DFT results

At the PET-OMAD-S (machine-learned potential) level, tetragonal Ti5Ir intermetallic in P4/mmm, #123 shows a ΘD (elastic) of 322.6 K.
At the DFT (LDA) level, orthorhombic Pt4CuAl3 intermetallic in Pmmm, #47 (1.5 GPa) shows a density of states N(E) averaged over approximately EF ± 0.2 eV of 0.257 states/eV per atom.
According to DFT (r2SCAN), rhombohedral In4 N1 Sb3 in R3m, #160 (6 GPa) has a density of states N(E) averaged over approximately EF ± 0.2 eV of 0.155 states/eV per atom.
At the MACE-MPA-0 (machine-learned potential) level, LiNbO3 in R3m shows a single-crystal elastic constant C11 of 188.1 GPa, a single-crystal elastic constant C12 of 107.8 GPa, a single-crystal elastic constant C13 of 72.60 GPa, a single-crystal elastic constant C33 of 176.1 GPa and a single-crystal elastic constant C44 of -3.47 GPa.
At the DFT (LDA) level, orthorhombic FeCdGa5 intermetallic in Ama2, #40 shows a computed bandgap energy of 0.00 eV.
According to r²SCAN+rVV10, Al3Ga4N4P3 in Imm2 (+4.5% uniaxial strain along [010]) has a computed direct gap Eg,dir of 0.304 eV.
According to PET-OMAD-S (machine-learned potential), SrLaCu2Al12 in I4/mmm has a single-crystal elastic constant C44 of 38.12 GPa, a VRH Poisson's ratio of 0.284, a longitudinal acoustic velocity (polycrystalline average) of 5.568 km s⁻¹, a speed of sound (shear waves, polycrystal) of 3.056 km s⁻¹ and a ΘD (elastic) of 380.0 K.
At the hybrid DFT (HSE06) level, monoclinic lithium yttrium ruthenium oxide LiY2RuO6 in C2/m, #12 (10 GPa) shows a maximum distance from O to its first-shell neighbors of 2.182 Å and a change in cell volume of -7.805 %.